First-principles data

We ran HSE06 hybrid DFT on a substitutional Zn impurity at the As site (Zn_As) in monoclinic As2Se3 (C2/m) (at the 4i position with 6 Se nearest neighbours at 2.68 Å on average) (remark: this method missed its lab check) and found that its upper limit of the stable charge-state range is 0.00 e and its minimum stable charge q_min is -1 e.
We ran r2SCAN meta-GGA on Fe in an interstitial position (Fe_i) in diamond-cubic Ge (q = +1, spin state 2S = 3) (remark: rough, as its electronic state depends on the k-points; rough, as an atom is too loosely held to be harmonic) and found that its Fe–Ge bond-stretching force constant (2 nearest Ge neighbours) is 2.9 eV/Å², its k_stretch(Fe–Ge) for the 3rd nearest Ge is 2.8 eV/Å², its Fe–Ge stretching force constant for the 4th nearest Ge atom is 3.3 eV/Å², its Fe–Ge stretching force constant for the 5th to 6th nearest Ge atoms is 0.8 eV/Å², its Fe–Ge stretching force constant for the 7th nearest Ge atom is 0.7 eV/Å² and its Fe–Ge stretching force constant for the 8th to 9th nearest Ge atoms is 1.0 eV/Å².
We ran RPBE on Cu self-diffusion along the coincidence interface of Cu(001) with TiN(001) (matched at 13:9 surface cells, rotated by 33.7°, TiN strained by 1.5% and 1.5%) (remark: the same calculation in r2SCAN missed its lab check; an idealized interface) and found that its V_Cu migration barrier along [110] is 0.43 eV, its V_Cu migration barrier along [-110] is 0.43 eV, its Em(Cu_i) along [110], self-interstitial is 0.57 eV and its Em(Cu_i) along [-110], self-interstitial is 0.57 eV.
When epsilon-ZrH2 (I4/mmm) (DFT-r2SCAN optimised crystal structure) is calculated with HSE06 hybrid DFT, the ballistic conductance per unit area across the (001) plane is 0.396 ×10¹⁵ S/m², the ballistic conductance per unit area across the (100) plane is 0.385 ×10¹⁵ S/m², the ballistic conductance per unit area across the (110) plane is 0.366 ×10¹⁵ S/m², the ballistic conductance per unit area across the (101) plane is 0.389 ×10¹⁵ S/m² and the ballistic conductance per unit area across the (111) plane is 0.382 ×10¹⁵ S/m².
We ran PBEsol ΔSCF on r2SCAN+rVV10 geometries on a surface O atom (bonded to 3 Zr, and to C of the adsorbate; 0.4 Å below the adsorbate-free surface's top heavy atom) beside intact adsorbed acetic acid on clean monoclinic ZrO2(-111) surface (adsorption density 0.75 nm⁻²) (remark: its lab check passed, but had no case like this; at best metastable, as a reacted form is lower) and found that its binding energy Eb of the oxygen 1s level with respect to the vacuum level of the surface without adsorbates (calibrated to one measured line) is 536.80 eV and its ΔBE(O 1s) vs. the substrate peak is 1.46 eV.
We ran RPBE on Ti2InC (P63/mmc) (remark: not checked against measurements) and found that its spin-summed Fermi surface area is 14.8 Å⁻², its average Fermi velocity is 4.86 ×10⁵ m/s and its DOS at EF is 0.309 states/(eV atom).
When the elementary step CH2NH* + * → CH2* + NH* on tetragonal WSi2(112) with Si termination is calculated with RPBE//rev-vdW-DF2 (remark: not checked against measurements; the surface itself rearranges), the reaction energy E_rxn, non-interacting separate adsorbates is -0.42 eV.
When the 4H-SiC(0001) surface with one OH on every topmost Si atom, after substitution of F for 1.0 OH per nm² (lateral cell area of 0.98 nm²) is calculated with r2SCAN+rVV10 (remark: on the hexagonally stacked one of this polytype's two terraces; the starting surface has a lower form), the Q_Bader (mean) of added F bound to 1 Si is -0.88 e and the average F-Si distance for added F with 1 bonded Si neighbors is 1.609 Å.
When the reaction CH2C* → CHC* + H* on Si-terminated PtSi(011) (axes b < a < c) is calculated with optB88-vdW//rev-vdW-DF2 (remark: the same calculation in rev-vdW-DF2 missed its lab check; the surface itself rearranges), the activation energy from the adsorbed reactant is 0.86 eV.
We ran harmonic transition-state theory on r2SCAN+rVV10//rev-vdW-DF2 on the reaction Cu(acac)2* → Cu(CH3C(O)CHC(CH2)O)(acac)* + H* on Al-terminated θ-CuAl2(001) precovered with 1.1 acac per nm² (1.83 nm² cell, acac: acetylacetonate) (remark: the same calculation in rev-vdW-DF2 missed its lab check on clean surfaces' barriers; it may split as it lands; may be too fast, as any rise to the separated fragments isn't counted) and found that its log10 of the forward rate constant in s⁻¹ at 200 °C is 2.6, its log10 of the forward rate constant in s⁻¹ at 300 °C is 4.2 and its log10 of the forward rate constant in s⁻¹ at 400 °C is 5.4.
We ran r2SCAN molecular dynamics on one impact of a neutral 15 eV Ar atom on single-layer MoS2 (incident along the normal, aimed at a point 0.1 Å from the highest Mo atom, on a line that passes 1.77 Å from S at the top and 1.80 Å from S at the top, slab at 0 K, depths below the host's highest atom, negative above it) (remark: one trajectory, not a mean) and found that its projectile kinetic energy Ek at time 75.4 fs is 2.08 eV, its projectile kinetic energy Ek at time 93.7 fs is 3.37 eV, its projectile kinetic energy Ek at time 109.1 fs is 4.00 eV and its projectile kinetic energy Ek at time 123.8 fs is 4.11 eV.
When 4H-SiC (space group P6₃mc) in which In replaces 2.78% of the C atoms (1.3×10²¹ cm⁻³) (r2SCAN cell dimensions of the dopant-free crystal, periodic neutral dopants, h site 4-fold coordinated by Si, local point group 3m, spin-orbit effects excluded) is calculated with TASK on r2SCAN geometries (remark: not checked against measurements; another form is close in energy, and other methods may prefer it), the doping-induced shift of the lowest level of the split conduction band edge (minority spin) is -0.026 eV, the spectral weight, lowest split CBM level (minority spin) is 79 %, the energy shift on doping of the second-lowest component of the split conduction band minimum in the minority-spin channel is 0.224 eV and the minority-spin spectral weight of the second-lowest level of the split conduction band edge is 8 %.
When hexagonal wurtzite Al0.75Sc0.25N with a cation-site Si fraction of 8.33% and an anion-site C fraction of 8.33% (zero pressure, one Al32Sc12Si4C4N44 SQS, single-domain state) is calculated with r2SCAN meta-GGA (remark: not checked against measurements), the elastic constant C11 is 334 GPa, the elastic constant C12 is 149 GPa, the elastic constant C13 is 125 GPa, the elastic constant C33 is 246 GPa and the elastic constant C44 is 110 GPa.
We ran RPBE on Al at the fcc Cu Σ27(115)[1-10] symmetric tilt grain boundary (Γ = 1/1.00 atoms/nm²) (remark: the same calculation in r2SCAN missed its lab check) and found that its lowest segregation energy, referenced to a substitutional site in bulk Cu (negative values favour segregation) is -0.06 eV.
When Cr on Si's site in Si2ON2 (Cmc21) is calculated with DD-RSH-CAM (remark: less sure for a partly filled d or f shell; the host's gap may be too wide; this method missed its lab check), the (+/0) defect level above the top of the valence band is 1.05 eV, the (+/0) defect level below the bottom of the conduction band is 7.06 eV, the (0/-) defect level above the top of the valence band is 3.51 eV, the (0/-) defect level below the bottom of the conduction band is 4.60 eV, the (-/2-) defect level above the top of the valence band is 5.95 eV and the (-/2-) defect level below the bottom of the conduction band is 2.16 eV.
When the [Ga(NH3)2(OH)(H2O)3]2+ cation in aqueous media (octahedrally coordinated, singlet spin state) is calculated with B3LYP-D4/C-PCM with no outer waters, the harmonic wavenumber of the highest-frequency mode is 3821 cm^-1.
We ran r2SCAN meta-GGA on S_Si at the CoSi2(111) (Si-terminated)/TaN(0001) (WC-type, Ta-terminated) coincidence interface (one solute atom per 0.86 nm², with TaN strained -2.2% and -2.2% to fit a 7:12 surface-cell match at 10.9° rotation) (remark: not checked against measurements; an idealized interface, with no sites tried inside the TaN; the conductor would break within itself first) and found that its energy to move a solute from a substitutional site in bulk CoSi2 to the CoSi2 fracture surface (negative if bound) is -2.01 eV.
When the cleavage of the Mo–O bond by NH3 in water for the MoO2(OH)-OMoO2OH cluster model of MoO3 (with 3 extra explicit water molecules and 1 M etchant, route where the new group first attaches to the metal) is calculated with LC-ωPBE-D3(BJ)/SMD//B3LYP-D4 (remark: this method missed its lab check; the metal has fewer neighbors than in many solids, so may react far more easily than its film; the metal may hold too few waters; ωB97M-V's barriers on metals are below measured ones; forms with a further bridge, which can be much lower, were left out), the Δ‡G at 25 °C (greatest increase from the reactants or any preceding local minimum) is 71.8 kJ/mol and the log10 of the pseudo-first-order Eyring rate constant per bond in s⁻¹ at 25 °C and 1 mol/L etchant is 0.2.
When HfCl4 adsorbed on a full inhibitor layer of acetic acid (bound by AcOH → C2H3O2* + ½ H2; 7.4 per nm²) on clean (110) facet of W (lateral cell area: 1.48 nm²) is calculated with transition-state theory on optB88-vdW//r2SCAN+rVV10 (remark: not checked against measurements; with estimated vibrations), the Arrhenius activation energy of molecular desorption at 250 °C is 0.94 eV, the base-10 logarithm of the rate constant for desorption of the intact molecule in s⁻¹ at 150 °C is 7.1, the base-10 logarithm of the rate constant for desorption of the intact molecule in s⁻¹ at 250 °C is 9.3 and the base-10 logarithm of the rate constant for desorption of the intact molecule in s⁻¹ at 350 °C is 10.7.
We ran LAK on r2SCAN geometries on silicon-doped R3m InGaZnO4 with a dopant concentration of 3.1×10²¹ cm⁻³ (25% of the zinc sites) (crystal with separate Ga and Zn layers, neutral dopants in a periodic supercell, undoped r2SCAN lattice parameters, without SOC) (remark: not checked against measurements) and found that its CBM shift upon doping, with host-core alignment is -0.239 eV, its unfolded weight at the conduction band edge Ec is 95 % and its Si character of the CBM is 1.6 %.
We ran r2SCAN meta-GGA on H in an interstitial position paired with a substitutional N impurity at the O site (H_i–N_O) in B1 MgO (ground-state configuration in each charge state) (remark: the pair may not be bound; not checked against measurements) and found that its (0/2-) defect level above the top of the valence band is 5.50 eV, its pressure derivative of the (0/-2) level position above the valence-band maximum is 37 meV/GPa and its ∂(E_CBM − ε(0/-2))/∂P is 24 meV/GPa.
We ran r2SCAN+rVV10 on a single adatom of Cu at a step of type A (square microfacet) on Ru(0001) (remark: the slab's magnetism may be an artefact) and found that its adsorption energy difference between the foot of the step and the terrace (step minus terrace, negative if the step is favored) is -0.860 eV.
When the B–Au pair (neutral atoms, isolated) (lowest state found, impact parameter b = 0, vs. Ecm) is calculated with scalar-relativistic CCSD(T) (remark: not checked against measurements), the minimum approach distance at an energy of 1 eV is 1.432 Å, the minimum approach distance at an energy of 3 eV is 1.372 Å, the minimum approach distance at an energy of 10 eV is 1.241 Å, the minimum approach distance at an energy of 30 eV is 1.062 Å, the minimum approach distance at an energy of 100 eV is 0.839 Å and the minimum approach distance at an energy of 300 eV is 0.635 Å.
When wurtzite GaN alloyed with Sc at 50% of cation sites, with Sc filling contiguous (0001) planes in turn (σ = 0, Ga24Sc24N48 supercell) is calculated with r2SCAN meta-GGA, the unit-cell edge length a is 3.342 Å and the lattice constant c is 5.323 Å.